DFT results

At the transition-state theory on rev-vdW-DF2//r2SCAN+rVV10 level, pyridine adsorbed on methyl-terminated amorphous SiO<sub>2</sub> with residual OH (2.8 Si-CH<sub>3</sub> and 1.4 OH per nm²), a model of SiOCH (surface cell area 1.45 nm²) (remark: not checked against measurements; one patch of a glass that a learned potential made; the slab may have a lower form) shows an Arrhenius activation energy of molecular desorption at 250 °C of 0.71 eV, a 150 °C rate constant for desorption as the intact molecule, as log10(k/s⁻¹) of 8.1, a 250 °C rate constant for desorption as the intact molecule, as log10(k/s⁻¹) of 9.7, a 350 °C rate constant for desorption as the intact molecule, as log10(k/s⁻¹) of 10.8 and a 450 °C rate constant for desorption as the intact molecule, as log10(k/s⁻¹) of 11.6.